Computed values

Within DD-r2SCANH, orthorhombic TaScLa2O7 (space group Imma, orthorhombic) is found to have a calculated widest gap near the Fermi level of 5.893 eV and a calculated gap between filled and empty levels of 5.893 eV.
Within r2SCAN+D3(BJ), tetragonal FeCa2O3Br (space group P4/nmm, tetragonal) (remark: not the ground state) is found to have a density of states within about 0.4 eV of the Fermi level of 0.140 states/eV per atom and a largest spin moment on one atom of 3.751 μB.
Within PBEsol, the (10-10) surface of GdLa2O3 (space group P-3m1) (6.1 Å film) is found to have a mean distance to the nearest neighbour of 2.296 Å, a distance between the film's outermost nuclei of 5.023 Å and a shortest distance between two atoms of 2.162 Å.
hexagonal Ga3ZnY3Ge2(10-10) surface (space group P-62m, hexagonal) (slab thickness = 18.3 Å) was studied in LDA, where its density of states within about 0.2 eV of the Fermi level equals 0.386 states/eV per atom.
Within LDA, the (100) surface of Sr2Ir2Si (space group C2/c) (9.6 Å film) is found to have a density of states within about 0.2 eV of the Fermi level of 0.753 states/eV per atom.
rhombohedral AgBaF6(11-20) surface (space group R-3m, rhombohedral) (slab thickness = 7.5 Å) was studied in BLYP (remark: doubtful), where its work function equals 7.71 eV.
Within PBEsol, a neutral Co vacancy defect (Vac_Co) in monoclinic Ni8Co4Y (space group C2/m, monoclinic) (simulation box of 26 atoms) is found to have a density of states within about 0.4 eV of the Fermi level of 1.390 states/eV per atom, a spin polarisation near the Fermi level of -63.16 %, a net spin moment of the cell of 18.56 μB and a largest spin moment on one atom of 1.633 μB.
Within MVS, Cd at the Zn position (Cd_Zn) (site 2 of 5) in tetragonal Zn12CuAg3 (space group P4/mmm, tetragonal) (4.17% Cd substitution) is found to have a density of states within about 0.4 eV of the Fermi level of 0.260 states/eV per atom.
Within HSE06, Fe at the Mg position (Fe_Mg) in alpha-magnesium sesquicarbide (1 in every 16 substituted) is found to have a lattice constant a of 5.259 Å, a lattice constant b of 6.391 Å, a lattice constant c of 3.709 Å, a mean distance from the doped site to its 5 nearest neighbours of 2.238 Å and a change in volume per atom of -0.544 %.
Within r2SCAN, Pb substituting for Cu in Cu2CoSnSe4 (space group I-42m) (1 in 8) is found to have a calculated gap between filled and empty levels of 0.000 eV.
Within rSCAN, Al at the B position (Al_B) in hexagonal Pt3B (space group P6_322, hexagonal) (1 in every 6 substituted) is found to have a density of states within about 0.4 eV of the Fermi level of 0.464 states/eV per atom.
Within PBEsol, Mo at the Ta position (Mo_Ta) in orthorhombic Ti3TaSi2Ge2 (space group Pmm2, orthorhombic) (1 in every 4 substituted) is found to have a substitution energy of 0.28 eV.
A neutral Ba vacancy in BaAu2GaSi (space group P4/nmm) (30-atom cell, from the pure elements) was studied in r2SCAN, where its formation energy equals 3.64 eV.
hexagonal Laves phase Re2Lu(10-10) surface (slab thickness = 13.8 Å) was studied in HSE06, where its work function equals 3.35 eV.
Within r2SCAN, triclinic GaFrSSe(100) surface (space group P-1, triclinic) (slab thickness = 11.1 Å) is found to have an electron affinity of 2.56 eV.
Within MACE-MPA-0 (machine-learned potential), Ga4BP4Sb (space group R3m) is found to have a lowest optical phonon at the zone centre (negative if imaginary) of 39.71 cm⁻¹.
orthorhombic PdScSi(001) surface (space group Pnma, orthorhombic) (slab thickness = 3.7 Å) was studied in PBEsol, where its surface energy equals 1.80 J/m2.
Within r2SCAN+SOC, monoclinic WGeAs(010) surface (space group C2/m, monoclinic) (slab thickness = 4.9 Å) is found to have a work function of 4.73 eV.
A two-dimensional (2D) nanosheet of hexagonal Ta3TeI7 (space group P6_3mc, hexagonal) (2L) was studied in LDA (remark: doubtful), where its ionization potential equals 5.40 eV.
Within PET-OMat-S (machine-learned potential), the (100) surface of SrPtGe3 (space group I4mm) (6.7 Å film) is found to have a surface energy of 0.68 J/m2.
tetragonal InCuPt2(100) surface (space group I4/mmm, tetragonal) (slab thickness = 4.0 Å) was studied in HSE12s, where its calculated band gap equals 0.00 eV.
orthorhombic RhScAs(001) surface (space group Pnma, orthorhombic) (slab thickness = 11.2 Å) was studied in r2SCAN, where its calculated band gap equals 0.00 eV.
monoclinic NiRhY4 (space group C2/c, monoclinic) was studied in r2SCAN+rVV10, where its formation energy equals -0.41 eV/atom.
Within vdW-DF3-opt1, Cd at the Zn position (Cd_Zn) in orthorhombic ZnPt3La4 (space group Pmm2, orthorhombic) (1 in every 4 substituted) (remark: doubtful: it includes the strain energy of another functional's geometry) is found to have a substitution energy of 0.21 eV.